We ran r²SCAN+rVV10 on rescaled r²SCAN geometries on a H(i) center in trigonal W2C (ditungsten carbide) (P-31m) (additional low-energy H_i geometry, neighbours W ×6 and C ×2, nearest pristine-lattice W site at 2.10 Å) (remark: not checked against measurements) and found that its relative energy (above r2SCAN's most stable site, which has H next to 6 W and 2 C; without zero-point energy) is 0.07 eV.
We ran r²SCAN+rVV10 on rescaled r²SCAN geometries on interstitial He in TiSi2 (Fddd) (another low site, He next to 2 Ti and 1 Si, 1.34 Å from the nearest ideal Si site) (remark: not checked against measurements) and found that its relative energy (above r2SCAN's most stable site, which has He next to 1 Ti and 2 Si, host Si displaced off the lattice sites; without zero-point energy) is 0.01 eV.
When an O(i) center in orthorhombic TiSi (titanium monosilicide) (Pnma) (additional low-energy O_i geometry, neighbours Ti ×4 and Si ×2, nearest pristine-lattice Ti site at 1.91 Å) is calculated with r²SCAN (remark: not checked against measurements), the relative energy (above r2SCAN's most stable site, which has O next to 1 Si and 3 Ti; without zero-point energy) is 0.11 eV.
We ran PBEsol on rescaled r²SCAN geometries on interstitial H in Ag (Fm-3m) (another low site, H next to 4 Ag, 1.78 Å from the nearest ideal Ag site) (remark: not checked against measurements) and found that its relative energy (above r2SCAN's most stable site, which has H next to 6 Ag; without zero-point energy) is 0.14 eV.
When a N(i) center in cubic RhAl (rhodium aluminide) (Pm-3m) (additional low-energy N_i geometry, neighbours Al ×2 and Rh ×4, nearest pristine-lattice Al site at 1.49 Å) is calculated with PBEsol on rescaled r²SCAN geometries (remark: not checked against measurements), the relative energy (above r2SCAN's most stable site, which has N next to 2 Rh and 4 Al; without zero-point energy) is 0.09 eV.
When a H(i) center in cubic Al (aluminum) (Fm-3m) (a further low-energy defect structure, 6 Al adjacent to the H atom, which lies 1.99 Å from the closest ideal Al site) is calculated with PBEsol on rescaled r²SCAN geometries (remark: not checked against measurements), the relative energy (above r2SCAN's most stable site, which has H next to 4 Al; without zero-point energy) is 0.10 eV.
When interstitial F in NiSi (Pnma) (another low site, F next to 1 Si and 3 Ni, 1.02 Å from the nearest ideal Si site) is calculated with PBEsol on rescaled r²SCAN geometries (remark: not checked against measurements), the relative energy (above r2SCAN's most stable site, which has F next to 1 Si and 2 Ni, host Si displaced off the lattice sites; without zero-point energy) is 0.15 eV.
We ran RPBE on rescaled r²SCAN geometries on a H(i) center in orthorhombic IrSi (iridium monosilicide) (Pnma) (additional low-energy H_i geometry, neighbours Ir ×3 and Si ×2, nearest pristine-lattice Ir site at 1.75 Å) (remark: not checked against measurements) and found that its relative energy (above r2SCAN's most stable site, which has H next to 2 Ir and 2 Si; without zero-point energy) is 0.02 eV.